Computed values

Task: estimate the LAK on r2SCAN geometries result for a Ga atom (bonded to 5 O; 2.75 Å from the defect) at interstitial H (charge -1; as a hydroxyl; nearest metals Ga at 2.5 Å, Ga at 2.6 Å, Ga at 2.6 Å, Ga at 2.7 Å and Ga at 2.8 Å) in amorphous Ga-Zn oxide (Ga:Zn = 5:1) (remark: such values missed their lab check; a learned potential made the glass; metals trap two of the electrons, and in HSE06 such forms are almost never as stable as charge +1).
Answer: ⁷¹Ga quadrupole coupling C_Q (eQV_zz/h) -9.8 MHz

Task: estimate the r2SCAN ΔSCF on r2SCAN+rVV10 geometries result for a surface Ni atom (bonded to H and 4 Si, and to Al of the adsorbate; 0.1 Å above the adsorbate-free surface's top heavy atom) beside reacted AlHMe2 (split into CH4Al (on Ni and Si) and CH3 (on Si)) on bare (010) surface of NiSi (space group Pnma, b < a and b < c) (coverage = 0.89/nm2) (remark: its lab check passed, but had no case like this; the thin slab distorts; the surface is metastable, as it has a lower form; other products may be lower).
Answer: nickel 2p3/2 core-electron binding energy shift (ΔCEBE) from the same level in the substrate -0.26 eV, Ni 2p3/2 CLS in the initial-state approximation, relative to the substrate peak -0.26 eV and Ni 2p3/2 core-level shift from the substrate line (final-state part only) 0.00 eV

Q: What does r2SCAN ΔSCF on r2SCAN+rVV10 geometries give for a Si atom (in C2H6NSi; bonded to N, and to 3 Rh of the surface) of reacted SiH3(NMe2) (split into C2H6NSi (on Rh) and 3 × H (on Rh)) on pristine rhodium (111) substrate (coverage = 1.01/nm2) (remark: its lab check passed, but had no case like this; other products may be lower)?
A: The binding energy E_b of the silicon 2p3/2 level with respect to the Fermi energy after calibration to one experimental line is 99.34 eV.

Task: estimate the one-shot HSE06 on r2SCAN+rVV10 orbitals and geometries result for an m-HfO2 (011) slab in vacuum (P21/c, 8 cation layers) (uncapped, lattice free to relax in plane, pre-relaxation areas) (remark: not checked against measurements).
Answer: surface energy per unit area (mean of both faces) 1.59 J/m² and ΔE_tot w.r.t. the bulk P21/c phase 461.8 meV per cation

Q: What does ωB97M-V with measured sublimation enthalpies give for the overall reaction RuO4(g) + 4 CH3OH(g) → Ru(s) + 4 HCHO(g) + 4 H2O(g) (remark: this method missed its lab check)?
A: The ΔH_rxn(298 K) is -5.71 eV.

Q: What does LC-ωPBE-D3(BJ)/SMD//B3LYP-D4 give for aqueous-phase Si–O bond scission in the SiO2 cluster model SiF3-OSi(OH)3 by HO2⁻ without O–O cleavage in the anion (3 added explicit waters, c(etchant) = 1 mol/L, along the associative path) (remark: this method missed its lab check)?
A: The ΔG(isolated reactants → TS4 with 2 H transfers) at 25 °C is -22.7 kJ/mol, the ΔG_IM4 relative to the sum of the isolated reactants (adduct, T = 25 °C) is -23.4 kJ/mol, the relative free energy ΔG of the adduct IM5 at 25 °C (separated reactants taken as zero) is -32.0 kJ/mol, the ΔG(isolated reactants → TS6) at 25 °C with the Si-O bond breaking in TS6 is -22.5 kJ/mol and the ΔG of the product complex vs. separated reactants (25 °C) is -54.5 kJ/mol.

Task: estimate the r2SCAN on HSE06 geometries result for a substitutional magnesium atom in Si-I (charge -1, spin 1/2, about C3v symmetry, nucleus: Si with 4 Si at 2.32 to 2.36 Å, 2.32 Å from the atom with the most spin, mean of 3 alike) (remark: rough, as it's sensitive to the k-mesh; the isotropic part lacks core polarization).
Answer: Fermi-contact hyperfine coupling a for silicon-29 2.60 MHz and ²⁹Si dipolar hyperfine coupling T (A∥ = a_iso + 2T) -2.39 MHz

Task: estimate the RPBE-D3//r2SCAN+rVV10 result for TaCl5 on amorphous SiO2 with 4.1 Si-CH3 groups/nm² (undissociated, 0.69 molecules/nm²) (remark: not checked against measurements; one small patch, and a learned potential made the glass).
Answer: adsorption energy, defined as E(adsorbate/surface) − E(surface) − E(free adsorbate) -0.43 eV

Task: estimate the ωB97M(2)//PBE0-D3(BJ) result for the gas-phase reaction V(OiPr)4 + H2O → V(OH)(OiPr)3 + iPrOH (remark: not checked against measurements).
Answer: ΔH_298K for the reaction 20.5 kJ/mol

Q: What does ωB97M-V//ωB97X-D3(BJ) give for dissociative attachment (e + Ni(OH) → OH⁻ + Ni, gas phase) (remark: not checked against measurements; the double hybrid and the other functionals disagree)?
A: The thermochemical threshold at 0 K is 1.74 eV.

Task: estimate the r2SCAN+rVV10//rev-vdW-DF2 result for PO(ads) → O(ads) + P(ads) on γ-TiAl(110) (Al-terminated) (remark: the same calculation in rev-vdW-DF2 missed its lab check; the slab's lower magnetic state isn't used).
Answer: forward barrier E_a,fwd, referenced to the adsorbed reactant 0.04 eV

Q: What does HSE06 give for H_i near the interfaces of HfO2 with a SiO2 interlayer on Si(001) (depth 0.2 Å in a-SiO2 from interface 1, top Si(001) face/SiO2, binds to 2 Si in charge state +1 and to 1 Si in charge state -1) (remark: one site in one model; its depth differs with its charge)?
A: The net spin moment of the cell at charge +1 is 0.00 μB, the closest-neighbor bond length of the H atom, to Si, charge state +1 is 1.623 Å and the IAO partial charge on H (charge state +1) is -0.16 e.

Task: estimate the r2SCAN+rVV10 result for the reaction [C2H2N3]* + Mo(CO)6 → [C2H2N3]Mo(CO)5* + CO at a full inhibitor layer of 1,2,4-triazole (bound by triazole + OH* → C2H2N3* + H2O; 2.7 per nm²), less one molecule per cell, on a-Al2O3 with an OH site density of 7.2 sites/nm² (1.11 nm² of surface per supercell) (remark: not checked against measurements; an unconfirmed saddle; one patch of a glass that a learned potential made; the slab has a lower form).
Answer: ΔE‡ relative to the separated reactants 0.79 eV and barrier height measured from the adsorbed state 1.44 eV

Task: estimate the transition-state theory on CCSD(T)//PBE0-D3(BJ) with Lindemann falloff result for the gas-phase reaction CH3CH(CH3)NCHCH3 → CH3CHCH2 + CH3CHNH (remark: the same calculation in ωB97M-V missed its lab check on main-group rates).
Answer: log10 of the rate coefficient in s⁻¹ at 300 °C with N2 as bath gas at 100 Pa -12.1

Q: What does rev-vdW-DF2 give for SiF3N(CH3)2 adsorbed on Si-terminated tetragonal MoSi2(112)?
A: The ΔZPE of adsorption is 0.03 eV, the net QTAIM charge on the adsorbate is -0.05 e, the work function shift on adsorption at 1 adsorbate per 1.24 nm² is -0.73 eV and the harmonic ν_max of the adsorbate is 3028 cm-1.

Task: estimate the PBEsol + Landauer transport result for the Σ17 (530)[001] symmetric tilt boundary in bcc molybdenum containing nitrogen impurities (interstitial, 1.15 solute atoms/nm²) (remark: the same calculation in r2SCAN missed its lab check on pure metals' clean boundaries; may not be converged).
Answer: excess specific resistance relative to the clean boundary 0.050 fΩ m², specific resistance (resistance × area) 0.861 fΩ m², ⟨R⟩, average electron reflection probability 51.6 % and Landauer conductance per unit area 0.5988 ×10¹⁵ S/m²

Q: What does ωB97M-V//r2SCAN+rVV10 give for WCl5 on AlN(0001) with 75% of top Al sites capped by NH2 and 25% by NH3 (undissociated, 1.00 molecules/nm²) (remark: not checked against measurements; the slab has an unscreened polarization field; a bond of the surface opens)?
A: The adsorption energy, defined as E(adsorbate/surface) − E(surface) − E(free adsorbate) is -1.00 eV.

Q: What does r2SCAN give for an O atom (bonded to 3 In and 1 Zn at 2.11 to 2.30 Å) in amorphous ternary oxide containing indium and zinc in a mole ratio of 1 to 1 (quenched sample no. 2, free of defects) (remark: such values missed their lab check; a learned potential made the glass)?
A: The C_Q(¹⁷O) is 2.61 MHz and the EFG tensor asymmetry is 0.84.

Task: estimate the transition-state theory on optB88-vdW//r2SCAN+rVV10 result for MoO2Cl2 adsorbed on a full inhibitor layer of ethanol (bound by EtOH → C2H5O* + ½ H2; 6.7 per nm²) on pristine TiN(100) (surface cell area 1.78 nm², p = 10 Pa) (remark: not checked against measurements; its electronic state is in doubt; the adsorbed precursor is ionized, so this holds only at about one per cell; with estimated vibrations).
Answer: log₁₀ of the equilibrium fractional surface coverage of the undissociated molecule at 400 °C, reactions excluded -7.8

Task: estimate the RPBE//rev-vdW-DF2 result for cyclo[CH2CH2CH2CH2CH]* on Al/Sc-terminated Al3Sc(111) (remark: the same calculation in rev-vdW-DF2 missed its lab check).
Answer: formation energy (reference species: CH4(g), H2(g)) 5.06 eV

Q: What does r2SCAN give for Ba-doped tetragonal (P42/nmc) HfO2 with Ba on 3.12% of cation sites and compensating vacancies on 1.56% of O sites (-2% biaxial strain relative to the polar phase's (111) plane, lowest-energy orientation for this phase, one Hf31BaO63 SQS cell) (remark: the same calculation in r2SCAN+rVV10 missed its lab check; the tetragonal cell is distorted, and is tetragonal only on average)?
A: The direction-averaged clamped-strain static permittivity is 27.6, the static κ normal to the film at fixed strain, fourfold axis about 55° off the film normal is 28.8, the lowest principal static κ at fixed strain is 20.4, the intermediate principal static dielectric constant at constant strain is 28.7 and the maximum principal value of the clamped static dielectric tensor (constant strain) is 33.7.

Q: What does r2SCAN+rVV10 give for Ruddlesden-Popper Sr3Ti2O7 with 2 K for Sr and 2 Ta for Ti in 2 formula units (lowest arrangement found, stress-free, space group C2) (remark: not checked against measurements)?
A: The mean titanium–ligand distance is 1.945 Å, the d_min of Ti bonds is 1.787 Å, the ECoN(Ti) is 5.6, the maximum displacement of titanium atoms from their ideal sites is 0.21 Å and the maximum displacement of oxygen atoms from their ideal sites is 0.32 Å.

Q: What does harmonic transition-state theory on rev-vdW-DF2 give for SiH3SiH2SiH2 dissociation into SiH2SiH2 and SiH3 on the Ni-terminated (100) surface of δ-Ni2Si (lattice axes b < a < c) (remark: this method missed its lab check on barriers; an adsorbate has partly split; an earlier saddle may be higher)?
A: The log10 of the forward rate coefficient in s⁻¹ at 200 °C is 10.9, the log10 of the forward rate coefficient in s⁻¹ at 300 °C is 11.2 and the log10 of the forward rate coefficient in s⁻¹ at 400 °C is 11.4.

Q: What does r2SCAN+rVV10 give for adsorbed N2 on bare Cu(111) (undissociated, 1.14 molecules/nm²)?
A: The net atoms-in-molecules (Bader) charge on the adsorbate is -0.11 e and the work function change upon adsorption is -0.23 eV.